Relaxed structures from a DFT study of the gas-phase silylation IrCl3 + SiHCl3 → Ir(SiCl3)Cl2 + HCl

They can include metastable forms and fragments. Learned potentials proposed many of the starting structures.

The products' complex (6 Cl, 1 H, 1 Ir and 1 Si atoms, triplet), relaxed in ωB97X-D3(BJ):
9
pbc="F F F"
Ir -0.302 -1.205 0.654
Cl 0.758 0.464 2.405
Cl -2.482 -1.097 1.125
Cl 1.575 -2.168 -0.095
Cl -1.701 1.76 -0.804
Si -0.278 0.325 -0.993
H 1.374 1.097 1.457
Cl -0.458 -0.526 -2.82
Cl 1.514 1.35 -0.928

The reactants' complex (6 Cl, 1 H, 1 Ir and 1 Si atoms, triplet), relaxed in ωB97X-D3(BJ):
9
pbc="F F F"
Ir -0.235 -0.708 0.968
Cl -0.666 -2.859 1.542
Cl -2.348 -0.269 0.483
Cl 1.891 -0.8 1.511
Cl 0.024 -0.632 -2.427
Si 0.242 0.695 -0.912
H -0.047 0.893 1.021
Cl 2.13 1.415 -0.95
Cl -0.991 2.265 -1.237
